First-principles data

| formula | symmetry | case | theory | remark | result |
|---|---|---|---|---|---|
| an O vacancy near the interface of HfO2 on Si(001) | - | 4.2 Å into the amorphous HfO2 from interface 2, the lower (001) face of Si against HfO2, at a site bonded to 3 Hf | HSE06 | one site in one model; one charge is only metastable; the defect moves or rebonds away from this site; not converged with the cell's size; a lower structure may be missing; this method missed its lab check; includes rebonding | mass-weighted displacement ΔQ between the charge states (+2/+1) 16.5 amu^½ Å |
| reaction MoO₂Br₂* + Si* → MoO₂Br* + SiBr* on Mo(110) precovered with 10.7 Si per nm² | - | 1.12 nm² cell | optB88-vdW//rev-vdW-DF2 | the same calculation in rev-vdW-DF2 missed its lab check on clean surfaces' barriers; the surface itself rearranges; only an estimate, as no saddle converged | energy of the transition state less that on the clean surface, both relative to the gas 2.77 eV |
| gas-phase dissociative ionization e⁻ + SiCl3(StBu) → SiCl3⁺ + StBu + 2 e⁻ | - | - | PBE0-D3(BJ)//ωB97X-D3(BJ) | not checked against measurements | thermochemical threshold energy at 0 K 11.58 eV |
| CF₃C(O)₂CHC(O)CF₂O(a) → CF₃C(O)₂CHC(O)CFO(a) + F(a) on the Cu(111) facet | - | - | harmonic transition-state theory on optB88-vdW//rev-vdW-DF2 | the same calculation in rev-vdW-DF2 missed its lab check on barriers; the saddle is mainly another motion than the bond's breaking | log10 of the forward rate constant in s⁻¹ (200 °C) 10.4; log10 of the forward rate constant in s⁻¹ (300 °C) 10.8; log10 of the forward rate constant in s⁻¹ (400 °C) 11.1; log10 of the backward rate constant in s⁻¹ (300 °C, per site at unit coverages) 3.5 |
| the Σ37 (750)[001] symmetric tilt grain boundary in bcc Ta | - | - | RPBE | not checked against measurements | work of separation 3.58 J/m² |
| gaseous SiHBrI⁺ | - | singlet, cation of: bromoiodosilyl radical | ωB97X-D3(BJ) | - | Si-H distance 1.467 Å; Si-Br distance 2.105 Å; Si-I distance 2.295 Å; Br-Si-H angle 117 degrees; Br-Si-I angle 122 degrees; H-Si-I angle 121 degrees |
| single Rh adatom at an A-type step on Rh(111) with Zn in every other edge site | - | - | GGA-PBEsol | the added element's arrangement is assumed | distance to the nearest Rh atom (at the step's foot) 2.51 Å; Bader charge (at the step's foot) -0.08 e; magnitude of its Hirshfeld spin moment (at the step's foot) 0.00 μB |
| AlMgSi | Pnma | (001) top surface, current along [010], single crystal with fully diffuse surfaces | r2SCAN + a Boltzmann size-effect model | not checked against measurements; its bulk resistivity comes from a calculation that missed its lab check | thin-film resistivity at 295 K (5 nm thick) 19.8 μΩ cm; thin-film resistivity at 295 K (10 nm thick) 14.3 μΩ cm; thin-film resistivity at 295 K (20 nm thick) 11.3 μΩ cm |
| two-atom system of uncharged Ca and Kr in free space | - | lowest electronic state found, relative to the separate atoms | scalar-relativistic r2SCAN | not checked against measurements | interaction energy (0.25 Å apart) 7860.7 eV; interaction energy (0.3 Å apart) 5137.7 eV; interaction energy (0.35 Å apart) 3563.2 eV; interaction energy (0.4 Å apart) 2550.6 eV; interaction energy (0.45 Å apart) 1801.2 eV; interaction energy (0.5 Å apart) 1305.3 eV |
| clean Si(001)-2×1 with a single Ga atom at the nearest non-bonded equivalent surface site | - | reaction SiH3CH3(g) → SiH2CH3* + H* (dissociative adsorption) at the two atoms of one dimer (bare Si and bare Si), 2.36 nm² cell | HSE06-D3(BJ)//r2SCAN+rVV10 | r2SCAN+rVV10 missed its lab check on barriers | activation barrier (from the adsorbed state) 0.27 eV; transition-state energy (relative to the separated reactants) -0.35 eV; reverse barrier 2.15 eV |
| the gas-phase ion-pair formation e⁻ + In(CF3)2 → In(CF3)⁺ + CF3⁻ + e⁻ | - | - | PBE0-D3(BJ)//ωB97X-D3(BJ) | not checked against measurements | thermochemical threshold energy at 0 K 7.24 eV |
| two-atom system of uncharged Mg and In in free space | - | lowest electronic state found, head-on collision, by centre-of-mass energy | scalar-relativistic ωB97M-V | not checked against measurements | distance of closest approach (at 1 eV) 2.269 Å; distance of closest approach (at 3 eV) 2.000 Å; distance of closest approach (at 10 eV) 1.630 Å; distance of closest approach (at 30 eV) 1.302 Å; distance of closest approach (at 100 eV) 1.009 Å; distance of closest approach (at 300 eV) 0.765 Å |
| layer-ordered wurtzite AlN with Sc on 16.7% of cation sites, all in every second (0001) cation layer | - | stress-free, Al40Sc8N48 cell | r2SCAN+rVV10 | - | lattice constant a 3.177 Å; lattice constant c 5.015 Å |
| hafnium dioxide | Pca2₁ | Mg substitutional on Hf, with the pure elements as reservoirs | r2SCAN with HSE06 band edges | not checked against measurements | formation energy with Fermi level in mid gap 3.84 eV; most stable charge with Fermi level in mid gap -2 e |
| amorphous InGaZnO4 (cooled at 3 K/ps) | - | O atom (bonded to 1 In, 1 Ga and 2 Zn; 2.52 Å from the defect) at an O vacancy (charge +2; the missing O was bonded to 2 Ga and 2 Zn; nearest metals Ga at 2.1 Å, Zn at 2.2 Å, Zn at 2.3 Å, Ga at 2.3 Å and In at 3.4 Å) | LAK on r2SCAN geometries | such values missed their lab check; a learned potential made the glass | quadrupole coupling C_Q of ¹⁷O 1.03 MHz |
| α-cristobalite SiO₂(101) at a single-silanol coverage of 4.9 groups/nm² | - | etch step (*O)GeF3 + H2O(g) → *OH + GeF3(OH)(g) (H2O breaking the last Ge-O back bond; once the site has reacted with 2 HF; Ge in place of the reacting Si atom; the site also has a dative bond to *OH), 1.63 nm² cell | transition-state theory on rev-vdW-DF2//r2SCAN+rVV10 | r2SCAN+rVV10 missed its lab check on barriers; the products lie above the transition state | log10 of the rate of crossing the barrier in s⁻¹ (from the gas at 1 Torr, per free site, 250 °C) -0.1; log10 of the rate of crossing the barrier in s⁻¹ (from the gas at 1 Torr, per free site, 600 °C) 0.5; log10 of the rate constant of crossing the barrier in s⁻¹ (from the adsorbed state, 25 °C) -2.0; log10 of the rate constant of crossing the barrier in s⁻¹ (from the adsorbed state, 250 °C) 4.5; log10 of the rate constant of crossing the barrier in s⁻¹ (from the adsorbed state, 600 °C) 8.0 |